First-principles data

compound; case; theory; remark; atoms-in-molecules (AIM) charge on Ru in the ground state [e]; Bader charge of Ru with the core hole (hole charge included) [e]
Ru(0001)-(2×2) with 0.25 ML of O in hcp sites; "surface Ru atom (bonded to O and 9 Ru, and to C of the adsorbate; 1.0 Å below the adsorbate-free surface's top heavy atom) beside the adsorbed product of the step Ru(EtCp)2 → C14H17Ru* + H* (Ru(EtCp)2 dissociates at a C-H bond of an ethyl's CH3), adsorbed at a surface density of 0.99 × 10¹⁴ per cm²"; r2SCAN on r2SCAN+rVV10 geometries; the product may have lower forms; 0.33; -0.01